Simulation summary

Calculations on a single Cr atom on unsupported pristine trigonal-prismatic (1H) monolayer MoS<sub>2</sub> at 6% equibiaxial tensile strain with r2SCAN+rVV10 (remark: this method missed its lab check) yield a −ΔE<sub>ads</sub> at the most stable site, relative to the free atom of 2.19 eV, an energy at the penetration transition state, referenced to the free atom of -1.14 eV, an adsorption energy at the most stable site relative to bulk Cr, negative if more stable than the bulk of 1.55 eV and an energy change on moving one Cr atom from the bulk to the transition state for crossing the sheet of 2.61 eV. Calculations on the loss of one H atom from adsorbed CH<sub>2</sub>N(CH<sub>2</sub>)CH<sub>2</sub> to the Pt(111) surface, leaving CH<sub>2</sub>N(CH)CH<sub>2</sub>* and H* with harmonic transition-state theory on r2SCAN+rVV10//rev-vdW-DF2 (remark: the same calculation in rev-vdW-DF2 missed its lab check on barriers) yield a log10 of the rate constant of the forward reaction in s⁻¹ at 200 °C of -2.0, a log10 of the rate constant of the forward reaction in s⁻¹ at 300 °C of 0.7, a log10 of the rate constant of the forward reaction in s⁻¹ at 400 °C of 2.5 and a log₁₀(k_−1/s⁻¹), reverse step, per site with θ = 1 for each reacting adsorbate, T = 300 °C of 6.0. Calculations on wurtzite Al0.67Sc0.33N with Zn on 8.33% of the cation sites and Ti on 8.33% of the cation sites (stress-free, one quasi-random Al24Sc16Ti4Zn4N48 cell, lowest unconstrained path found for polarization reversal in 48 formula units) with r2SCAN (remark: not checked against measurements) yield a barrier height for polarization switching of 48.5 meV per formula unit. Calculations on F on O's site next to Ga on Sn's site in rutile SnO2 [P42/mnm] (charge +1, spin 1/2, about Cs symmetry, nucleus: Sn with 6 O at 2.05 to 2.09 Å, 4.86 Å from the atom with the most spin, mean of 2 alike) with DD-PBE0 on HSE06 geometries (remark: the isotropic part lacks core polarization) yield a ¹¹⁹Sn isotropic hyperfine parameter of 11.9 MHz and an anisotropic ¹¹⁹Sn hyperfine coupling constant b (A∥ = a + 2b) of -0.64 MHz. Calculations on AlH(CH3)I adsorbed on Al/Cu-terminated θ-CuAl2(101) with rev-vdW-DF2 yield an adsorption-induced change in zero-point energy of 0.03 eV, a q<sub>Bader</sub>(ads) of -0.21 e, a ΔWF on adsorption, 1.41 nm² per adsorbate of -0.21 eV and a highest-frequency harmonic mode of the adsorbate of 3025 cm⁻¹. With HSE06 (relaxed in HSE06), we obtain for chlorine substituting for oxygen in amorphous indium gallium oxide with In:Ga = 1:2 (O site originally coordinated by four Ga atoms at 1.88, 1.94, 2.03 and 2.07 Å) (remark: a learned potential made the glass; not checked against measurements; one site in one model; includes a lasting rearrangement of the glass) an energy of the oxygen vacancy filling reaction with half a molecule of Cl<sub>2</sub> (defect charge 0 unfilled and +1 filled, Fermi level at the conduction band minimum, negative if favoured) of -0.58 eV and an energy of the oxygen vacancy filling reaction with half a molecule of Cl<sub>2</sub> (defect charge +2 unfilled and +1 filled, Fermi level at the conduction band minimum, negative if favoured) of -0.94 eV. Calculations on polar orthorhombic (Pca21) ZrO<sub>2</sub> with Lu on 6.25% of the cation sites and compensating vacancies on 1.56% of the O sites (biaxially strained (-2%) (111) film, single Zr<sub>30</sub>Lu<sub>2</sub>O<sub>63</sub> SQS, coherent polarization reversal by exchange of the polar and nonpolar spacer layers) with r2SCAN (remark: the same calculation in r2SCAN+rVV10 missed its lab check; real films switch at far lower fields) yield an E<sub>c</sub>,int from the path's maximum slope, forward direction of 7.2 MV/cm and a homogeneous-switching coercive field from the path's steepest slope, backward of 4.8 MV/cm. With r2SCAN on HSE06 geometries, we obtain for the N–Sc complex (N<sub>i</sub>–Sc<sub>Ga</sub>) in GaN (gallium nitride) (charge +2, spin 1/2, about Cs symmetry, nucleus: Ga with 4 N at 1.92 to 1.97 Å, 4.68 Å from the atom with the most spin, mean of 2 alike) (remark: the isotropic part lacks core polarization; in a test radical the isotropic part was over 25% off the all-electron value) an isotropic hyperfine parameter a(⁶⁹Ga) of 4.28 MHz and an axial hyperfine coupling constant b of ⁶⁹Ga (with A∥ = a + 2b) of 0.91 MHz. Calculations on an H on metal at an O vacancy holding one H (charge +1) in a-Ga-Zn-O (cation ratio Ga:Zn = 1:5) with HSE06 on r2SCAN geometries (remark: such values missed their lab check, which had only other elements; a learned potential made the glass; some sites include a lasting rearrangement of the glass) yield a mean abs(C_Q) of ²H over 4 sites coordinated by 3 Zn of 0.046 MHz. Calculations on a shorted capacitor of polar (Pca21) Hf0.5Zr0.5O2 (001) between O-ended IrO2(100) electrodes (8 cation planes thick, ordered alloy, rutile IrO2 strained to fit the film, abrupt single-domain model, polarization counted from cubic fluorite, with 1 O added for each outermost cation at its top interface, at the bottom electrode) with TASK on r2SCAN+rVV10 geometries (remark: the same calculation in r2SCAN+rVV10 missed its lab check; carriers spilled into the film in r2SCAN+rVV10, so barriers and fields reflect a pinned band edge, not the interface; includes any change in the interface's bonding) yield an n-type Schottky barrier for P away from the electrode relative to P toward it of 2.07 eV. Calculations on an O atom (in ClMoO2; bonded to Mo, and to Si of the surface; one of 2 alike) of reacted MoO2Cl2 (split into ClMoO2 (on Si) and Cl (on Si)) on clean Si(100)-p(2×2) with buckled dimers (θ = 0.85 nm⁻²) with PBEsol ΔSCF on r2SCAN+rVV10 geometries (remark: its lab check passed, but had no case like this; other products may be lower) yield a BE(O 1s) relative to E<sub>vac</sub> of the surface prior to adsorption (single-line experimental calibration) of 535.78 eV. With r2SCAN ΔSCF on r2SCAN+rVV10 geometries, we obtain for an N atom (bonded to 2 C and Sn, and to Ti of the surface) of intact adsorbed Sn(NMe2)4 on bare TiN(100) (coverage 0.86 per nm²) (remark: its lab check passed, but had no case like this; at best metastable, as a reacted form is lower) a N 1s binding energy (referenced to the Fermi level, calibrated to one measured line) of 399.72 eV, a binding energy offset of the nitrogen 1s photoemission peak from the substrate's own peak of 2.50 eV, an initial-state contribution to the N 1s core-level shift relative to the substrate peak of 1.83 eV and a N 1s core-level shift from the substrate line (final-state part only) of 0.67 eV. Calculations on the homogeneous gas reaction in which Ga(C<sub>2</sub>H<sub>5</sub>)<sub>2</sub>(CH<sub>3</sub>) and Al(CH<sub>3</sub>)<sub>3</sub> swap ligands to yield Ga(C<sub>2</sub>H<sub>5</sub>)(CH<sub>3</sub>)<sub>2</sub> and Al(C<sub>2</sub>H<sub>5</sub>)(CH<sub>3</sub>)<sub>2</sub> with collision-limit rate theory on ωB97M-V//ωB97X-D3(BJ) (remark: not checked against measurements; no saddle was found, and the real rate may be far lower) yield a log10 of an upper bound on the high-pressure-limit rate coefficient in cm³ molecule⁻¹ s⁻¹ at 100 °C of -9.6, a log10 of an upper bound on the high-pressure-limit rate coefficient in cm³ molecule⁻¹ s⁻¹ at 200 °C of -9.5, a log10 of an upper bound on the high-pressure-limit rate coefficient in cm³ molecule⁻¹ s⁻¹ at 300 °C of -9.5 and a log10 of an upper bound on the high-pressure-limit rate coefficient in cm³ molecule⁻¹ s⁻¹ at 400 °C of -9.4. With DD-r2SCAN, we obtain for the vacancy–Zn complex (V<sub>N</sub>–Zn<sub>Al</sub>) in AlN (aluminum nitride) (overall spin moment 0 μB when the defect charge is 0, 1 μB when it is -1) (remark: such values missed their lab check) an emission FWHM at 0 K for hole capture in charge state -1 of 0.54 eV. With LAK on r2SCAN geometries, we obtain for α-Ga<sub>2</sub>O<sub>3</sub> (R-3c) containing 1.3×10²¹ cm⁻³ substitutional Sn on Ga sites (3.12% site fraction) (regularly spaced neutral dopants, constrained to the pristine r2SCAN cell, no SO coupling) (remark: the same calculation in HSE06 missed its lab check) a height of the Fermi level above the valence band top of 5.005 eV, an optical effective mass of electrons m*<sub>opt</sub> of 0.444 m_e and an unscreened plasma frequency of 2.01 eV. Calculations on the vacancy–Si complex (V<sub>Ga</sub>–Si<sub>Ga</sub>) in GaP (gallium phosphide) (charge +1, spin 3/2, about Cs symmetry, nucleus: P with 4 Ga at 2.36 to 2.37 Å, 3.79 Å from the atom with the most spin, mean of 2 alike) with HSE06 (remark: the ground state is unsure; the isotropic part lacks core polarization) yield an A<sub>iso</sub>(³¹P) of 12.1 MHz and an anisotropic part of the ³¹P hyperfine tensor, (A∥ − a<sub>iso</sub>)/2 of 6.49 MHz.